First-principles data

When ZrAs2Se5 (space group No. 187) is calculated with r²SCAN+rVV10, the energy of formation is -0.57 eV per atom.

We ran r²SCAN on Hf12CrSn5C6 (space group No. 189) and found that its energy of formation is -0.77 eV per atom.

We ran HSE on Si5O6N4H4 (space group No. 82) and found that its calculated band gap is 5.60 eV.

When sodium orthoplumbate (space group No. 63) is calculated with r²SCAN, the shear modulus is 21 GPa and the Young's modulus is 56 GPa.

We ran r²SCAN+rVV10 on Ag15Ga10P13 (space group No. 143) (nonmagnetic calculation) and found that its density is 6.30 g/cm³, its cohesive energy is 3.49 eV/atom and its states at Fermi level is 0.137 per eV per atom.

We ran r²SCAN+U on CuNi2CrO6 (space group No. 11) and found that its volume is 10.5 Å³ per atom.

When gallium(III) molybdate (space group No. 60) (nonmagnetic calculation) is calculated with r²SCAN+U, the volume is 15.9 Å³ per atom.

When ScNbSe4 (space group No. 12) is calculated with r²SCAN+rVV10, the net moment is 0.00 μB per atom.

We ran r²SCAN on RhRu2O6 (space group Pnnm) and found that its energy of formation is -1.13 eV per atom.

We ran r²SCAN on the (331) surface of RbNa2P (space group No. 225) and found that its surface energy is 0.27 J/m².

When Ti3O4 (space group No. 136) is calculated with r²SCAN+U, the bulk modulus is 159 GPa.

We ran r²SCAN on SrCa2In2N4 (space group No. 11) and found that its density is 4.92 g/cm³, its energy above competing phases is 45 meV/atom, its cohesive energy is 4.00 eV/atom and its states at Fermi level is 0.03 per eV per atom.